{"formula": "CuInCr4S8", "sg": "F-43m", "case": "temperature: 300", "xc": "hybrid DFT (HSE06)", "remark": "without scattering by spins", "BTE-calculated κ_latt in the direction of easiest heat flow at room temperature (DFT-HSE06) [W/(m K)]": 12.18, "HSE06-BTE average κ_lat at room temperature with no isotope scattering [W/(m K)]": 12.25, "lattice thermal conductivity along the a axis at room temperature from the Boltzmann transport equation with HSE06 [W/(m K)]": 12.18, "κph,b (300 K, HSE06 BTE) [W/(m K)]": 12.18, "lattice thermal conductivity along the c axis at room temperature (BTE, HSE06) [W/(m K)]": 12.18}
{"formula": "GeSi7", "sg": "P-43m", "xc": "hybrid DFT (HSE06)", "BTE-calculated κ_latt in the direction of easiest heat flow at room temperature (DFT-HSE06) [W/(m K)]": 70.88, "increase in lattice thermal conductivity on isotopic purification at room temperature (HSE06) [%]": 11.4}
{"formula": "chalcopyrite ZnGeN2", "case": "temperature: 300", "xc": "hybrid DFT (HSE06)", "BTE-calculated κ_latt in the direction of easiest heat flow at room temperature (DFT-HSE06) [W/(m K)]": 70.48, "HSE06-BTE average κ_lat at room temperature with no isotope scattering [W/(m K)]": 71.62, "proportion of heat-carrying phonon scattering due to 4-phonon interactions at room temperature (Peierls-Boltzmann equation, HSE06 hybrid functional) [%]": 3.4, "HSE06 BTE mean free path Λ50 at 50% thermal conductivity accumulation at room temperature [nm]": 309.1, "lattice thermal conductivity along the a axis at room temperature from the Boltzmann transport equation with HSE06 [W/(m K)]": 62.81, "κph,b (300 K, HSE06 BTE) [W/(m K)]": 62.81}
{"formula": "MgNiO2", "sg": "P4/mmm", "case": "temperature: 300", "xc": "hybrid DFT (HSE06)", "remark": "without scattering by spins", "BTE-calculated κ_latt in the direction of easiest heat flow at room temperature (DFT-HSE06) [W/(m K)]": 44.24, "HSE06-BTE average κ_lat at room temperature with no isotope scattering [W/(m K)]": 45.05, "lattice thermal conductivity along the a axis at room temperature from the Boltzmann transport equation with HSE06 [W/(m K)]": 44.24, "κph,b (300 K, HSE06 BTE) [W/(m K)]": 44.24, "lattice thermal conductivity along the c axis at room temperature (BTE, HSE06) [W/(m K)]": 39.96}
{"formula": "Gd2Si2O7", "sg": "C2/m", "case": "temperature: 300", "xc": "hybrid DFT (HSE06)", "remark": "without scattering by spins", "BTE-calculated κ_latt in the direction of easiest heat flow at room temperature (DFT-HSE06) [W/(m K)]": 9.19, "HSE06-BTE average κ_lat at room temperature with no isotope scattering [W/(m K)]": 7.20, "lattice thermal conductivity along the a axis at room temperature from the Boltzmann transport equation with HSE06 [W/(m K)]": 9.10, "κph,b (300 K, HSE06 BTE) [W/(m K)]": 5.01, "lattice thermal conductivity along the c axis at room temperature (BTE, HSE06) [W/(m K)]": 7.27}
{"formula": "LiTaO2", "sg": "P63/mmc", "case": "temperature: 300, grain: 20", "xc": "hybrid DFT (HSE06)", "BTE-calculated κ_latt in the direction of easiest heat flow at room temperature (DFT-HSE06) [W/(m K)]": 32.05, "HSE06-BTE average κ_lat at room temperature with no isotope scattering [W/(m K)]": 23.45, "proportion of heat-carrying phonon scattering due to 4-phonon interactions at room temperature (Peierls-Boltzmann equation, HSE06 hybrid functional) [%]": 11.7, "HSE06 BTE mean free path Λ50 at 50% thermal conductivity accumulation at room temperature [nm]": 35.9, "lattice thermal conductivity along the a axis at room temperature from the Boltzmann transport equation with HSE06 [W/(m K)]": 32.05, "κph,b (300 K, HSE06 BTE) [W/(m K)]": 32.05}
{"formula": "YNb3O6", "sg": "R32", "case": "temperature: 300", "xc": "hybrid DFT (HSE06)", "BTE-calculated κ_latt in the direction of easiest heat flow at room temperature (DFT-HSE06) [W/(m K)]": 42.96, "HSE06-BTE average κ_lat at room temperature with no isotope scattering [W/(m K)]": 34.38, "proportion of heat-carrying phonon scattering due to 4-phonon interactions at room temperature (Peierls-Boltzmann equation, HSE06 hybrid functional) [%]": 2.4, "HSE06 BTE mean free path Λ50 at 50% thermal conductivity accumulation at room temperature [nm]": 53.4, "lattice thermal conductivity along the a axis at room temperature from the Boltzmann transport equation with HSE06 [W/(m K)]": 42.96, "κph,b (300 K, HSE06 BTE) [W/(m K)]": 42.96}
{"formula": "ThV(BO3)2", "sg": "R-3", "case": "temperature: 300, grain: 50", "xc": "hybrid DFT (HSE06)", "remark": "without scattering by spins", "BTE-calculated κ_latt in the direction of easiest heat flow at room temperature (DFT-HSE06) [W/(m K)]": 4.03, "HSE06-BTE average κ_lat at room temperature with no isotope scattering [W/(m K)]": 4.02, "lattice thermal conductivity along the a axis at room temperature from the Boltzmann transport equation with HSE06 [W/(m K)]": 4.03, "κph,b (300 K, HSE06 BTE) [W/(m K)]": 4.03, "lattice thermal conductivity along the c axis at room temperature (BTE, HSE06) [W/(m K)]": 3.85}